DFT results

compound, system, functional, remark, initial-state oxygen 1s core-electron binding energy minus its mean value in the film without defects [eV], "O 1s binding energy shift in the initial-state approximation, relative to the same atom without the defect [eV]"
non-crystalline InGaZnO4, "O atom (bonded to 2 In, 1 Ga and 1 Zn; 3.07 Å from the defect) at an O vacancy holding two H (charge +2; as one H on metal and a hydroxyl; the missing O was bonded to 1 In, 1 Ga and 1 Zn; nearest metals Zn at 1.9 Å, Ga at 2.0 Å, In at 2.5 Å, Ga at 2.7 Å and Ga at 3.1 Å)", r²SCAN, "not checked against measurements; a learned potential made the glass; without the cell's charged background, about 0.2 eV higher per unit of positive charge; with the core hole its sign may differ", 0.18, 0.07